| formula | space group | case | functional | remark | result |
|---|---|---|---|---|---|
| PbHg3Te4 | P-43m | In substituting for Pb, 1 in 4 | HSE | doubtful | calculated widest gap near the Fermi level 0.377 eV; calculated gap between filled and empty levels 0.000 eV |
| CsAgSe4 | P212121 | (001) surface, 13.9 Å film | MVS | - | ionization energy 4.22 eV |
| CuInSn(11$\bar{2}$0) | R$\bar{3}$m, rhombohedral | 8.9 Å film | r2SCAN+SOC | - | density of states within about 0.2 eV of the Fermi level 0.314 states/eV per atom |
| MoReS4 | Cm | sheet, 1 layer | vdW-DF2 | - | electron affinity 4.71 eV |